ZnSe (space group F-43m) (tensile loading in the [111] direction, uniaxial stress state) was studied in r2SCAN, where its ε_trans (⊥ load, ⊥ [1-10]) at ε_axial = +13.6% equals -2.0 %, its ε_trans (⊥ load, ⊥ [1-10]) at ε_axial = +15% equals -1.9 % and its ε_trans (⊥ load, ⊥ [1-10]) at ε_axial = +17.5% equals -1.5 %.
Within r2SCAN, ZrSi2 (space group Cmcm) (C49 structure, axes c < a < b, in tension along [001], other stresses relaxed) (remark: past the first instability in r2SCAN) is found to have an ε_trans (⊥ load, ⊥ [100]) at ε_axial = +10% of -2.8 %, an ε_trans (⊥ load, ⊥ [100]) at ε_axial = +12.5% of -3.2 %, an ε_trans (⊥ load, ⊥ [100]) at ε_axial = +15% of -3.6 %, an ε_trans (⊥ load, ⊥ [100]) at ε_axial = +17.5% of -4.0 %, an ε_trans (⊥ load, ⊥ [100]) at ε_axial = +20% of -4.2 % and an ε_trans (⊥ load, ⊥ [100]) at ε_axial = +22.5% of -4.4 %.
An ordered alloy with As on 1 of 16 Ge sites in Ge (space group Fd-3m) (Ge15As (F-43m), uncharged cell, stretched in the [111] direction with all other strains free to relax) was studied in r2SCAN, where its ε_trans (⊥ load, ⊥ [1-10]) at ε_axial = +15% equals -1.8 %, its ε_trans (⊥ load, ⊥ [1-10]) at ε_axial = +17.5% equals -2.0 %, its ε_trans (⊥ load, ⊥ [1-10]) at ε_axial = +20% equals -2.2 % and its ε_trans (⊥ load, ⊥ [1-10]) at ε_axial = +22.5% equals -2.0 %.
Within r2SCAN, CuPd (space group Pm-3m) (in tension along [111], other stresses relaxed) is found to have a transverse strain ε_[1-10] under an applied tensile strain of 1% of -0.3 %, a transverse strain ε_[1-10] under an applied tensile strain of 2.5% of -0.7 %, a transverse strain ε_[1-10] under an applied tensile strain of 5% of -1.3 % and a transverse strain ε_[1-10] under an applied tensile strain of 7.5% of -1.9 %.
AlAs (space group F-43m) (compression ∥ [100], all other σij = 0) was studied in r2SCAN, where its ε_trans along [010] at ε_axial = −12% equals 4.5 %, its ε_trans along [010] at ε_axial = −14% equals 5.3 %, its ε_trans along [010] at ε_axial = −16% equals 6.1 %, its ε_trans along [010] at ε_axial = −18% equals 6.9 %, its ε_trans along [010] at ε_axial = −20% equals 7.8 % and its ε_trans along [010] at ε_axial = −22% equals 8.6 %.
Rh (space group Fm-3m) (relaxed [111] tensile loading at a fixed hydrostatic pressure of 4 GPa, with the pressurized crystal as the stress and strain reference) was studied in r2SCAN (remark: run without spin, though a magnetic state lies lower at the highest stress), where its ε_trans (⊥ load, ⊥ [1-10]) at ε_axial = +1% equals -0.2 %, its ε_trans (⊥ load, ⊥ [1-10]) at ε_axial = +2.5% equals -0.5 %, its ε_trans (⊥ load, ⊥ [1-10]) at ε_axial = +5% equals -0.9 % and its ε_trans (⊥ load, ⊥ [1-10]) at ε_axial = +7.5% equals -1.3 %.
ZrO2 (space group P42/nmc) (tetragonal structure, uniaxial tension along [110], other stresses relaxed) was studied in r2SCAN (remark: past the first instability in r2SCAN), where its transverse strain ε_[001] under an applied tensile strain of 20% equals 2.3 %, its transverse strain ε_[001] under an applied tensile strain of 22.5% equals 3.1 %, its transverse strain ε_[001] under an applied tensile strain of 25% equals 4.1 %, its transverse strain ε_[001] under an applied tensile strain of 27.5% equals 5.2 %, its transverse strain ε_[001] under an applied tensile strain of 30% equals 6.4 % and its transverse strain ε_[001] under an applied tensile strain of 32.5% equals 7.6 %.
Within r2SCAN, CuI (space group F-43m) (in tension along [100], other stresses relaxed) (remark: past the first instability in r2SCAN) is found to have an ε_trans (⊥ load, ⊥ [010]) at ε_axial = +45% of -9.8 %, an ε_trans (⊥ load, ⊥ [010]) at ε_axial = +47.5% of -10.0 %, an ε_trans (⊥ load, ⊥ [010]) at ε_axial = +50% of -10.1 %, an ε_trans (⊥ load, ⊥ [010]) at ε_axial = +52.5% of -10.1 %, an ε_trans (⊥ load, ⊥ [010]) at ε_axial = +55% of -10.2 % and an ε_trans (⊥ load, ⊥ [010]) at ε_axial = +57.5% of -10.3 %.
Within r2SCAN, HfB2 (space group P6/mmm) (AlB2 structure, under uniaxial tensile stress along [10-10]) is found to have a transverse strain ε_[-12-10] under an applied tensile strain of 1% of 0.0 %, a transverse strain ε_[-12-10] under an applied tensile strain of 2.5% of -0.1 %, a transverse strain ε_[-12-10] under an applied tensile strain of 5% of -0.3 %, a transverse strain ε_[-12-10] under an applied tensile strain of 7.5% of -0.5 %, a transverse strain ε_[-12-10] under an applied tensile strain of 10% of -0.8 % and a transverse strain ε_[-12-10] under an applied tensile strain of 11.3% of -0.9 %.
Within r2SCAN, InAs (space group F-43m) (compression ∥ [110], all other σij = 0) is found to have an ε_trans along [001] at ε_axial = −12% of 5.9 %.
BeO (space group P63mc) (wurtzite, uniaxial tension along [0001], all other stress components relaxed) was studied in r2SCAN, where its transverse strain ε_[2-1-10] under an applied tensile strain of 1% equals -0.1 %, its transverse strain ε_[2-1-10] under an applied tensile strain of 2.5% equals -0.3 %, its transverse strain ε_[2-1-10] under an applied tensile strain of 5% equals -0.6 %, its transverse strain ε_[2-1-10] under an applied tensile strain of 7.5% equals -0.8 %, its transverse strain ε_[2-1-10] under an applied tensile strain of 8.8% equals -0.8 % and its transverse strain ε_[2-1-10] under an applied tensile strain of 10% equals -0.9 %.